First-principles data

[r²SCAN+rVV10] Si(100)-(2×1), with one Cl on each dimer atom, etch step (*Si)2(*SiCl)SiCl + HCl(g) → (*Si)2SiCl2 + *SiHCl (HCl breaking the Si-Si dimer bond; doped with P; P in place of a subsurface Si, two bonds from the site), 1.18 nm² cell (remark: not checked against measurements; a state is metallic, and so sensitive to the k-mesh): adsorption energy ΔE_ads of the unreacted species (more negative = more strongly bound) = -0.15 eV